Crystal & Space group & System & Method & Remark & Result \\
\hline
Hf1 O4 Zr1 & Pc, no. 7 & vacancy–vacancy complex (V_{O}–V_{O}), polar orthorhombic phase, Hf and Zr in alternate (001) planes, charge -1, spin 1/2, on the O site with 2 Hf and 2 Zr at a mean 2.19 Å and the O site with 2 Hf and 2 Zr at a mean 2.19 Å, about C1 symmetry, nucleus: O with 2 Zr at 2.02 to 2.19 Å and 1 Hf at 2.09 Å, 3.6 Å from the atom with the most spin & HSE & this charge is never the stable one & net p spin on the atom (in its PAW sphere) 0.007 electrons \\
4H-SiC & - & oxygen–oxygen complex (O_{C}–O_{C}), 4H polytype, charge -1, spin 1/2, on the hexagonal site of C and the hexagonal site of C, about C1 symmetry, nucleus: Si with 1 O at 1.67 Å, 2 C at 1.87 to 1.88 Å and 1 Si at 2.35 Å, 2.92 Å from the atom with the most spin & r2SCAN on HSE06 geometries & the isotropic part lacks core polarization & isotropic ²⁹Si hyperfine coupling a -34.1 MHz; axial ²⁹Si hyperfine coupling b (A∥ = a + 2b) -5.06 MHz \\
low-density amorphous structure of InGaZnO4 at 5.24 grams per cubic centimetre & - & O atom (bonded to 1 In, 1 Ga and 1 Zn at 1.84 to 2.18 Å), non-defective cell, melt-quench realization 2 & HSE06 on r2SCAN geometries & such values missed their lab check; a learned potential made the glass & quadrupole coupling C_Q of ¹⁷O -4.53 MHz \\
Hf substituting for one Co atom at a depth of 4.3 Å in Co/Si-terminated CoSi(100) & - & - & r2SCAN+rVV10 on rescaled rev-vdW-DF2 geometries & the same calculation in rev-vdW-DF2 missed its lab check on pure metals; the slab may have a lower magnetic state; the clean slab may be magnetic & substitution energy (Hf taken from solid Hf, Co returned to ferromagnetic solid Co) 2.84 eV \\
fcc Rh bicrystal boundary of Σ3 asymmetric tilt type, (44-5)∥(-2-27), tilt axis [1-10] & - & - & r²SCAN & - & shortest Rh-Rh distance 2.54 Å \\
zinc-blende GaAs & F-43m, no. 216 & interstitial molybdenum (Mo_{i}), with 1 × 10²⁰ cm⁻³ of charge-neutral defects & r2SCAN + T-matrix and Boltzmann transport & this method missed its lab check & reduction of the lattice thermal conductivity at 300 K 49 %; added thermal resistivity at 300 K 23 m K/kW \\
rutile GeO2 & - & oxygen vacancy (V_{O}), charge +1, spin 1/2, about C2v symmetry, nucleus: O with 3 Ge at 1.85 to 1.95 Å, 3.35 Å from the atom with the most spin, mean of 4 alike & HSE & this charge is never the stable one & principal ¹⁷O hyperfine value (smallest in size) -10.2 MHz; principal ¹⁷O hyperfine value (middle in size) -10.4 MHz; principal ¹⁷O hyperfine value (largest in size) -17.2 MHz; core-polarization part of the isotropic ¹⁷O hyperfine coupling 1.48 MHz \\
amorphous Al2O3 with 7.2 OH per nm² & - & F atom (in ClF; bonded to Cl) of reacted ClF3 (split into ClFO (with O from the slab, with no bond to the surface) and 2 × F (on Al)), coverage 0.90 per nm² & HSE06 ΔSCF on r2SCAN+rVV10 geometries & not checked against measurements; one small patch, and a learned potential made the glass; the surface is metastable, as it has a lower form; other products may be lower; less sure, as electrons probably drifted into a level that the hole pulls down & core-level F 1s binding-energy shift (relative to F bonded to Cl in gaseous ClF3, the mean over its unlike such atoms) -2.26 eV \\
tetragonal (P4mm) PbTiO3(001) sandwiched between short-circuited Pt(001) electrodes & - & 25 cation planes thick, ending in PbO, fcc Pt strained to fit the film, abrupt single-domain model, planes counted from the interface that the polarization points away from & r2SCAN+rVV10 & not checked against measurements & density of states at the Fermi level in cation plane 7 8e-06 per eV per cation; density of states at the Fermi level in cation plane 8 2.2e-06 per eV per cation; density of states at the Fermi level in cation plane 9 5.8e-07 per eV per cation; density of states at the Fermi level in cation plane 10 1.3e-07 per eV per cation; density of states at the Fermi level in cation plane 11 5.1e-08 per eV per cation; density of states at the Fermi level in cation plane 12 1.1e-08 per eV per cation \\
1,3-cyclohexadiene adsorbed on Mo(111) & - & chd: 1,3-cyclohexadiene & RPBE//rev-vdW-DF2 & the same calculation in rev-vdW-DF2 missed its lab check on binding energies & harmonic free energy of adsorption at 10 Pa (200 °C) 0.35 eV; harmonic free energy of adsorption at 10 Pa (300 °C) 0.64 eV; harmonic free energy of adsorption at 10 Pa (400 °C) 0.92 eV \\
brookite TiO2 with 1 substitutional Ba_Ti and 1 V_O in 8 formula units & - & most stable of the configurations tested, unstressed & HSE06 on r2SCAN+rVV10 geometries & the same calculation in r2SCAN+rVV10 missed its lab check; the rutile cell is partly reconstructed; the brookite cell is probably only metastable; the brookite cell is partly reconstructed; these methods wrongly put other TiO2 phases below rutile; the brookite cell's phonons weren't tested & energy relative to the rutile phase -11.5 meV per formula unit \\
wurtzite GaN & P63mc, no. 186 & vacancy–hydrogen complex (V_{Ga}–H_{i}), charge 0, spin 1, about Cs symmetry, nucleus: Ga with 4 N at 1.93 to 1.95 Å, 1.93 Å from the atom with the most spin, mean of 2 alike, the higher in isotropic coupling's size of 2 such & PBEsol on HSE06 geometries & the isotropic part lacks core polarization & isotropic ⁶⁹Ga hyperfine coupling a -41.1 MHz; axial ⁶⁹Ga hyperfine coupling b (A∥ = a + 2b) -0.90 MHz \\